DFT results

monoclinic InGaZnO4 (IGZO) [P2/m, monoclinic], antimony-for-gallium substitution (SbGa), Ga and Zn ordered in rows, charge 0, atom: Sb with 5 O at 2.02 to 2.26 Å, part of the defect by HSE06 ΔSCF on r2SCAN geometries (remark: such values missed their lab check, which had only other elements) => Sb 3d XPS chemical shift vs. Sb on the Ga site (q = +2) -2.47 eV
gallium antimonide-I, gallium-vacancy pair (GaSb–VSb), charge -1, atom: Sb with 4 Ga at 2.65 to 2.68 Å, 4.3 Å from the defect by r2SCAN ΔSCF (remark: such values missed their lab check, which had only other elements; one k-point can split like atoms by about 0.3 eV) => Sb 3d core-level binding energy shift from the defect-free crystal -0.30 eV, initial-state contribution to the Sb 3d core-level shift relative to the perfect crystal -0.29 eV, final-state relaxation contribution to the Sb 3d BE shift from the perfect-lattice value -0.01 eV